Within DFT-PBEsol, isoferroplatinum (FePt3) (remark: not the ground state) is found to have a density of states within about 0.4 eV of the Fermi level of 1.101 states/eV per atom, a spin polarisation near the Fermi level of -40.49 % and a largest spin moment on one atom of 3.237 μB. In the lab, it shows an ordered moment of 3.3 μB (for Fe).
Within r2SCAN+SOC, Ca2Cu2SbAs (space group Imma, no. 74) is found to have a density of states within about 0.4 eV of the Fermi level of 0.094 states/eV per atom and an energy of mixing from CaCuAs and CaCuSb in the P4/nmm structure of 12.37 meV/atom.
Sn3Ge8C (space group P3m1, no. 156) was studied in DFT (LDA), where its density of states within about 0.4 eV of the Fermi level equals 0.178 states/eV per atom, its shear modulus (Hill average) equals 35.54 GPa, its Young's modulus (Hill average) equals 90.65 GPa, its elastic constant C11 equals 109.4 GPa, its elastic constant C12 equals 51.94 GPa and its elastic constant C13 equals 30.22 GPa.
Mg2Zn4SbAs3 (space group Cm) was studied in DFT (LDA), where its density of states within about 0.4 eV of the Fermi level equals 0.128 states/eV per atom.
La2Pt2Mg (space group C2/m, no. 12) was studied in DFT-PBEsol, where its density of states within about 0.4 eV of the Fermi level equals 0.712 states/eV per atom.
Within BEEF-vdW, BaZn (space group Pm-3m, no. 221) is found to have a density of states within about 0.4 eV of the Fermi level of 0.887 states/eV per atom.
Pd2Ni4ZnCd5 (space group I4/mmm, no. 139) (at 6 GPa) was studied in optB88-vdW, where its density of states within about 0.4 eV of the Fermi level equals 0.423 states/eV per atom.
Within DFT-r2SCAN, Ta4TiVN6 (space group P-6) is found to have a density of states within about 0.4 eV of the Fermi level of 0.167 states/eV per atom.